Simulation summary

When monoclinic Al3 Ga1 O8 Zn2 (No. 8) (+0.8% biaxial strain in the (100) plane) is calculated with DFT-PBEsol, the longest distance from Ga to its first shell of neighbours is 2.025 Å and the strain normal to the (100) plane is -0.543 %.
When monoclinic As2 Ga5 In1 N4 (No. 8) (-3% uniaxial strain along [010]) is calculated with DFT-PBEsol, the longest distance from Ga to its first shell of neighbours is 2.052 Å and the mean transverse strain is 0.894 %.
We ran DFT-PBE on Ga3Al3NP5 (Cm) (+3% uniaxial strain along [010]) and found that its longest distance from Ga to its first shell of neighbours is 2.423 Å and its mean transverse strain is -0.677 %.
We ran DFT-PBE on orthorhombic As1 Cl1 Cu1 Ga1 (No. 24) (-1.6% biaxial strain in the (100) plane) and found that its longest distance from Ga to its first shell of neighbours is 2.620 Å and its strain normal to the (100) plane is 1.553 %.
When monoclinic Al1 Ga3 O6 (No. 8) (-0.8% biaxial strain in the (001) plane) is calculated with DFT-PBEsol, the longest distance from Ga to its first shell of neighbours is 2.080 Å and the strain normal to the (001) plane is 0.512 %.
When Ga4As3P (Cm) (-1% biaxial strain in the (001) plane) is calculated with DFT-PBEsol, the longest distance from Ga to its first shell of neighbours is 2.446 Å and the strain normal to the (001) plane is 0.712 %.
When orthorhombic Al1 Cu1 Ga1 (No. 69) (+3% biaxial strain in the (001) plane) is calculated with DFT-PBEsol (remark: doubtful), the longest distance from Ga to its first shell of neighbours is 3.268 Å.
We ran DFT-PBE on monoclinic Al1 As2 Ga2 Sb1 (No. 8) (-2.25% uniaxial strain along [001]) and found that its longest distance from Ga to its first shell of neighbours is 2.666 Å and its mean transverse strain is 0.719 %.
When monoclinic Ga1 N5 Sc4 (No. 12) (-2% biaxial strain in the (100) plane) is calculated with DFT-PBE, the longest distance from Ga to its first shell of neighbours is 2.291 Å and the strain normal to the (100) plane is 1.236 %.
We ran DFT-PBE on Ga6PAs5 (Cm) (-0.75% biaxial strain in the (001) plane) and found that its longest distance from Ga to its first shell of neighbours is 2.489 Å and its strain normal to the (001) plane is 0.319 %.
We ran DFT-PBEsol on orthorhombic Al1 Ga1 O4 Zn1 (No. 74) (+1.2% biaxial strain in the (001) plane) and found that its longest distance from Ga to its first shell of neighbours is 1.995 Å and its strain normal to the (001) plane is -1.342 %.
We ran DFT-PBEsol on Ga3As2Sb (Imm2) (-0.75% biaxial strain in the (001) plane) and found that its longest distance from Ga to its first shell of neighbours is 2.630 Å and its strain normal to the (001) plane is 0.675 %.
We ran DFT-PBE on monoclinic Al1 Ga6 N7 (No. 12) (+0.5% biaxial strain in the (100) plane) and found that its longest distance from Ga to its first shell of neighbours is 2.176 Å and its strain normal to the (100) plane is -0.423 %.
We ran PBE+D3(BJ) on monoclinic Ga3 Se2 Te1 (No. 8) (-1.2% biaxial strain in the (001) plane) and found that its longest distance from Ga to its first shell of neighbours is 2.671 Å and its strain normal to the (001) plane is 0.437 %.
When CuGaSe2 (Pmn21) (-1% biaxial strain in the (100) plane) is calculated with DFT (LDA), the longest distance from Ga to its first shell of neighbours is 2.484 Å and the strain normal to the (100) plane is 0.913 %.
When InGaS3 (C2/m) (+1% biaxial strain in the (100) plane) is calculated with DFT-PBE, the longest distance from Ga to its first shell of neighbours is 2.359 Å and the strain normal to the (100) plane is -1.679 %.